{"formula": "TS2, H3O⁺-mediated aqueous hydrolysis of Si-N in the cluster Si(NH2)2(OH)-NHSiH3 (silicon nitride model)", "case": "2 further explicit waters, etchant at 1 mol/L, associative path; at this point: 3 H transfers", "xc": "B3LYP-D4/C-PCM", "Si(central)–N(leaving) bond length [Å]": 1.734, "imaginary frequency magnitude [cm⁻¹]": 615}
{"formula": "the second transition state in the aqueous cleavage of the Si-N bond of Si(NH2)3-NH2 (a cluster model of silicon nitride) by F⁻", "case": "6 further explicit waters, etchant at 1 mol/L, associative path; at this point: H transfer", "xc": "B3LYP-D4/C-PCM", "Si(central)–N(leaving) bond length [Å]": 1.889, "imaginary frequency magnitude [cm⁻¹]": 774}